According to r2SCAN+rVV10, a (130) slab of orthorhombic Bi2ZnBa2 (space group Ibam, orthorhombic) (top layer Ba, then Bi and BaBi, from the bulk band edges) has an E_vac − E_VBM of 2.7 eV.
According to DFT-r2SCAN, the (010) surface of CaP4O11 (space group P21/c) (ending in O over O, O, O, P and P, from the bulk band edges) has an E_vac − E_VBM of 9.1 eV.
At the r2SCAN+U level, a (010) slab of perovskite TiSmO3 (top layer a half-occupied layer of SmO, then O, from the bulk band edges) (remark: 4f levels left out) shows an E_vac − E_VBM of 2.5 eV.
At the DFT-HSE06 level, the (001) surface of BeCdSi2P4 (space group I-4) (ending in half a plane of CdSi over 2 P, from the bulk band edges) shows an E_vac − E_VBM of 5.0 eV.
At the DFT-HSE06 level, a (100) slab of monoclinic GeVTe6 (space group C2/m, monoclinic) (top layer 2 Te, then 2 Te and Te, from the bulk band edges) shows an E_vac − E_VBM of 4.8 eV.
At the DFT-HSE06 level, a (210) slab of cubic AlLaO3 (space group Pm-3m, cubic) (top layer a half-occupied layer of LaO, then AlO2, from the bulk band edges) shows an E_vac − E_VBM of 6.2 eV.
According to DFT-r2SCAN, a (0001) slab of rhombohedral RhCaF6 (space group R-3, rhombohedral) (top layer Ca, then 3 F, from the bulk band edges) has an E_vac − E_VBM of 7.3 eV.
According to DFT-HSE06, a (111) slab of orthorhombic LiSCN (space group Pnma, orthorhombic) (top layer a half-occupied layer of N, then C, from the bulk band edges) has an E_vac − E_VBM of 6.6 eV.
According to DFT-HSE06, a (001) slab of orthorhombic SnSr2 (space group Pnma, orthorhombic) (top layer Sr, then Sn, from the bulk band edges) has an E_vac − E_VBM of 2.6 eV.
At the DFT-r2SCAN level, a (021) slab of monoclinic LiBS2O8 (space group Pc, monoclinic) (top layer 2 O (out of 3 O), then a half-occupied layer of O and O, from the bulk band edges) shows an E_vac − E_VBM of 9.4 eV.
At the DFT-r2SCAN level, a (010) slab of triclinic Ga4Sr3O9 (space group P-1, triclinic) (top layer O, then Ga, from the bulk band edges) shows an E_vac − E_VBM of 6.5 eV.
According to r2SCAN+rVV10, a (101) slab of anti-Ruddlesden–Popper Ba4As2O (top layer Ba, then As, from the bulk band edges) has an E_vac − E_VBM of 2.3 eV.
According to DFT-r2SCAN, a (001) slab of cristobalite SiO2 (space group P41212, tetragonal) (top layer O, then Si, from the bulk band edges) has an E_vac − E_VBM of 10.2 eV. Experiment gives SiO2 (amorphous) an ionisation energy of 9.4 eV.
At the DFT-HSE06 level, the (10-10) surface of Sr3Ga3Ge2NbO14 (space group P321) (ending in O over Sr, from the bulk band edges) shows an E_vac − E_VBM of 8.1 eV.
According to DFT-r2SCAN, the (110) surface of Sr3Zr2O7 (space group I4/mmm) (ending in half a plane of O over Sr3Zr2O3, from the bulk band edges) has an E_vac − E_VBM of 5.9 eV.
At the DFT-r2SCAN level, a (001) slab of triclinic V2Cu2O7 (space group P-1, triclinic) (top layer a half-occupied layer of Cu, then O, 2 O and V, from the bulk band edges) shows an E_vac − E_VBM of 7.0 eV.
According to DFT-HSE06, a (10-2) slab of monoclinic Ta3InO9 (space group P21/m, monoclinic) (top layer 2 O, then 2 O and O, from the bulk band edges) has an E_vac − E_VBM of 8.6 eV.
According to DFT-HSE06, a (100) slab of cubic spinel In2ZnS4 (top layer a half-occupied layer of Zn, then In2S4, from the bulk band edges) has an E_vac − E_VBM of 6.8 eV.
According to DFT-r2SCAN, a (0001) slab of hexagonal ZrAl2Er2Ba5O13 (space group P63/mmc, hexagonal) (top layer a half-occupied layer of BaO, then Al, from the bulk band edges) (remark: 4f levels left out) has an E_vac − E_VBM of 4.5 eV.
According to DFT-HSE06, the (11-20) surface of Rb3Sc2Cl9 (space group R-3c) (ending in Rb2Cl2 over RbCl, from the bulk band edges) has an E_vac − E_VBM of 7.2 eV.
At the DFT-HSE06 level, a (110) slab of M-fergusonite NbTbO4 (top layer TbO, then O, from the bulk band edges) (remark: 4f levels left out) shows an E_vac − E_VBM of 6.3 eV.
At the DFT-r2SCAN level, a (110) slab of Aurivillius-phase Ta2Bi2SrO9 (space group Cmc21, orthorhombic) (top layer O, then BiO and TaO, from the bulk band edges) shows an E_vac − E_VBM of 6.9 eV.
According to DFT-r2SCAN, a (001) slab of monoclinic Ag2SrGeF8 (space group P2/m, monoclinic) (top layer a half-occupied layer of Ag, then F, from the bulk band edges) has an E_vac − E_VBM of 5.2 eV.
According to DFT-r2SCAN, a (001) slab of monoclinic FeBaTeO6 (space group C2, monoclinic) (top layer a half-occupied layer of Ba, then O, from the bulk band edges) has an E_vac − E_VBM of 3.3 eV.